Calculated properties

Ru₅CuGa₆ in Immm / r2SCAN / energy of formation -0.34 eV/atom